Calculated properties

We ran DFT-HSE06 on the MoZn3(111) surface in Pm-3m (4.4 Å slab) and found that its calculated bandgap energy is 0.00 eV.
When MgHgGe2As4 in C2 is calculated with DFT-PBEsol, the V/N is 24.9 A^3/atom.
When YNb2Ru3 in P4/mmm is calculated with WC, the average DOS within approximately ±0.4 eV of the Fermi level is 0.833 states/eV per atom.
We ran SevenNet-l3i5 (machine-learned potential) on RuCoAg2 in P-3m1 and found that its K_0 is 148 GPa.